First-principles data

At the r²SCAN+rVV10 level, AuBrF2 in C2/m shows an electron density-of-states effective mass of 1.5 m0, an effective density of states in the conduction band at 300 K of 4.5e+19 cm⁻³, an energy separation between the two lowest conduction bands of 0.15 eV, a hole effective mass of 5.3 m0, a density of states effective mass of holes of 8.9 m0 and an effective valence band density of states (300 K) of 6.6e+20 cm⁻³.

According to r²SCAN+U, K4UTa3O12 in Im-3m has an electron density-of-states effective mass of 2.8 m0, an effective density of states in the conduction band at 300 K of 1.2e+20 cm⁻³, an energy separation to the next conduction band of the same spin of 0.00 eV, a density of states effective mass of holes of 20 m0, an effective valence band density of states (300 K) of 2.2e+21 cm⁻³ and an energy separation to the next valence band of the same spin of 0.89 eV.

According to r²SCAN+U+rVV10, Br3CsTi in #12 has an electron density-of-states effective mass of 14 m0, an effective density of states in the conduction band at 300 K of 1.3e+21 cm⁻³, an energy separation to the next conduction band of the same spin of 0.00 eV, a hole effective mass of 14 m0, a density of states effective mass of holes of 10 m0 and an effective valence band density of states (300 K) of 8e+20 cm⁻³.

According to DFT-r2SCAN, Na3O6OsSr2 in #12 has an electron density-of-states effective mass of 11 m0, an effective density of states in the conduction band at 300 K of 8.6e+20 cm⁻³, an energy separation to the next conduction band of the same spin of 0.01 eV, a hole effective mass of 8.3 m0, a density of states effective mass of holes of 8.3 m0 and an effective valence band density of states (300 K) of 6e+20 cm⁻³.

At the DFT-r2SCAN level, Cs3F9In2 in #164 shows an electron density-of-states effective mass of 0.65 m0, an effective density of states in the conduction band at 300 K of 1.3e+19 cm⁻³, an energy separation between the two lowest conduction bands of 3.03 eV, a hole effective mass of 11 m0, a density of states effective mass of holes of 15 m0 and an effective valence band density of states (300 K) of 1.5e+21 cm⁻³.

According to DFT-r2SCAN, BaGe(SO4)2 in R-3m has an electron density-of-states effective mass of 6.6 m0, an effective density of states in the conduction band at 300 K of 4.2e+20 cm⁻³, an energy separation between the two lowest conduction bands of 0.85 eV, a hole effective mass of 1.8 m0, a density of states effective mass of holes of 6.3 m0 and an effective valence band density of states (300 K) of 4e+20 cm⁻³.

At the r²SCAN+rVV10 level, Br6Cs2InSc in #148 shows an electron density-of-states effective mass of 5.1 m0, an effective density of states in the conduction band at 300 K of 2.9e+20 cm⁻³, an energy separation between the two lowest conduction bands of 0.01 eV, a hole effective mass of 0.79 m0, a density of states effective mass of holes of 1.5 m0 and an effective valence band density of states (300 K) of 4.8e+19 cm⁻³.

At the r²SCAN+rVV10 level, C9H12O5 in #4 shows an electron density-of-states effective mass of 3.9 m0, an effective density of states in the conduction band at 300 K of 1.9e+20 cm⁻³, an energy separation between the two lowest conduction bands of 0.15 eV, a hole effective mass of 7.5 m0, a density of states effective mass of holes of 14 m0 and an effective valence band density of states (300 K) of 1.3e+21 cm⁻³.

According to DFT-r2SCAN, Li3PaS6Sn2 in #12 has an electron density-of-states effective mass of 13 m0, an effective density of states in the conduction band at 300 K of 1.2e+21 cm⁻³, an energy separation between the two lowest conduction bands of 0.10 eV, a hole effective mass of 0.54 m0, a density of states effective mass of holes of 0.75 m0 and an effective valence band density of states (300 K) of 1.6e+19 cm⁻³.

At the r²SCAN+rVV10 level, HgKLiTe2 in #119 shows an electron density-of-states effective mass of 0.14 m0, an effective density of states in the conduction band at 300 K of 1.4e+18 cm⁻³, an energy separation between the two lowest conduction bands of 2.12 eV, a hole effective mass of 0.50 m0, a density of states effective mass of holes of 1.5 m0 and an effective valence band density of states (300 K) of 4.6e+19 cm⁻³.

According to DFT-r2SCAN, OS2Sm2 in #14 has an electron density-of-states effective mass of 4.0 m0, an effective density of states in the conduction band at 300 K of 2e+20 cm⁻³, an energy separation between the two lowest conduction bands of 0.00 eV, a hole effective mass of 1.1 m0, a density of states effective mass of holes of 1.4 m0 and an effective valence band density of states (300 K) of 4.3e+19 cm⁻³.

According to r²SCAN+rVV10, Br6KTl5 in #12 has an electron density-of-states effective mass of 0.88 m0, an effective density of states in the conduction band at 300 K of 2.1e+19 cm⁻³, an energy separation between the two lowest conduction bands of 0.75 eV, a hole effective mass of 0.75 m0, a density of states effective mass of holes of 1.3 m0 and an effective valence band density of states (300 K) of 3.8e+19 cm⁻³.

According to DFT-r2SCAN, C2LiNa3O6 in #12 has an electron density-of-states effective mass of 0.67 m0, an effective density of states in the conduction band at 300 K of 1.4e+19 cm⁻³, an energy separation between the two lowest conduction bands of 0.81 eV, a hole effective mass of 3.3 m0, a density of states effective mass of holes of 5.4 m0 and an effective valence band density of states (300 K) of 3.1e+20 cm⁻³.

At the DFT-r2SCAN level, SrZn2As2 in P-3m1 shows an electron density-of-states effective mass of 0.54 m0, an effective density of states in the conduction band at 300 K of 1e+19 cm⁻³, an energy separation between the two lowest conduction bands of 0.56 eV, a hole effective mass of 0.33 m0, a density of states effective mass of holes of 0.66 m0 and an effective valence band density of states (300 K) of 1.3e+19 cm⁻³.

At the DFT-r2SCAN level, MnS4Zn3 in #31 shows an electron density-of-states effective mass of 0.36 m0, an effective density of states in the conduction band at 300 K of 5.5e+18 cm⁻³, an energy separation to the next conduction band of the same spin of 0.19 eV, a hole effective mass of 2.4 m0, a density of states effective mass of holes of 2.7 m0 and an effective valence band density of states (300 K) of 1.1e+20 cm⁻³.

According to DFT-r2SCAN, silver(I) orthoborate in #167 has an electron density-of-states effective mass of 0.59 m0, an effective density of states in the conduction band at 300 K of 1.1e+19 cm⁻³, an energy separation between the two lowest conduction bands of 1.51 eV, a hole effective mass of 3.1 m0, a density of states effective mass of holes of 8.9 m0 and an effective valence band density of states (300 K) of 6.7e+20 cm⁻³.

According to r²SCAN+U, hodgkinsonite (H2MnO6SiZn2) has an electron density-of-states effective mass of 0.42 m0, an effective density of states in the conduction band at 300 K of 6.9e+18 cm⁻³, an energy separation to the next conduction band of the same spin of 1.28 eV, a hole effective mass of 9.4 m0, a density of states effective mass of holes of 9.0 m0 and an effective valence band density of states (300 K) of 6.8e+20 cm⁻³.

According to DFT-r2SCAN, Cu3PS4 in I-42m has an electron density-of-states effective mass of 1.1 m0, an effective density of states in the conduction band at 300 K of 2.9e+19 cm⁻³, an energy separation between the two lowest conduction bands of 1.06 eV, a hole effective mass of 0.84 m0, a density of states effective mass of holes of 2.0 m0 and an effective valence band density of states (300 K) of 7.2e+19 cm⁻³.

According to DFT-r2SCAN, CuMo3O10·H2O in Pnma has an electron density-of-states effective mass of 7.0 m0, an effective density of states in the conduction band at 300 K of 4.7e+20 cm⁻³, an energy separation to the next conduction band of the same spin of 0.00 eV, a hole effective mass of 2.6 m0, a density of states effective mass of holes of 5.2 m0 and an effective valence band density of states (300 K) of 3e+20 cm⁻³.

At the r²SCAN+U level, F6Hg2MoTl in #71 shows an electron density-of-states effective mass of 7.7 m0, an effective density of states in the conduction band at 300 K of 5.3e+20 cm⁻³, an energy separation to the next conduction band of the same spin of 0.02 eV, an energy separation to the opposite-spin conduction band minimum of 0.58 eV, a hole effective mass of 2.8 m0 and a density of states effective mass of holes of 2.6 m0.

According to r²SCAN+U+rVV10, Br8Co2CsK in #2 has an electron density-of-states effective mass of 9.6 m0, an effective density of states in the conduction band at 300 K of 7.5e+20 cm⁻³, an energy separation to the next conduction band of the same spin of 0.00 eV, a hole effective mass of 5.0 m0, a density of states effective mass of holes of 5.5 m0 and an effective valence band density of states (300 K) of 3.3e+20 cm⁻³.

According to DFT-r2SCAN, Ba2Cu2O11Tb2Ti2 in #123 has an electron density-of-states effective mass of 2.2 m0, an effective density of states in the conduction band at 300 K of 8.1e+19 cm⁻³, an energy separation to the next conduction band of the same spin of 0.00 eV, a hole effective mass of 0.58 m0, a density of states effective mass of holes of 2.6 m0 and an effective valence band density of states (300 K) of 1.1e+20 cm⁻³.

According to r²SCAN+U, SrCaCoF6 in P-31c has an electron density-of-states effective mass of 37 m0, an effective density of states in the conduction band at 300 K of 5.7e+21 cm⁻³, an energy separation to the next conduction band of the same spin of 0.00 eV, an energy separation to the opposite-spin conduction band minimum of 0.64 eV, a density of states effective mass of holes of 35 m0 and an effective valence band density of states (300 K) of 5.2e+21 cm⁻³.

At the r²SCAN+rVV10 level, C10H16Cl4CuN2 in #1 shows an electron density-of-states effective mass of 12 m0, an effective density of states in the conduction band at 300 K of 1.1e+21 cm⁻³, an energy separation to the next conduction band of the same spin of 0.05 eV, an energy separation to the opposite-spin conduction band minimum of 1.61 eV, a density of states effective mass of holes of 16 m0 and an effective valence band density of states (300 K) of 1.7e+21 cm⁻³.